Simulation summary

As2 Ca1 Pd1 (P2<sub>1</sub>/m), Ge<sub>As</sub> (4-fold site), sublattice concentration 1/16; r2SCAN; density of states within about 0.4 eV of the Fermi level 0.338 states/eV per atom
Ti5NbC2N4 (P3m1), neutral C vacancy (site 2 of 2), 48-atom cell, from the pure elements; PET-OMAD-S (machine-learned potential); formation energy 1.2 eV
Co1 Pd1 Sb2(10-10) slab (P-3m1), 17.1 Å thick; PBEsol; work function 4.7 eV
In1 S6 Sb3 (Cmc2<sub>1</sub>); rVV10 (remark: doubtful); hole mass (harmonic mean over directions) 1.086 m_e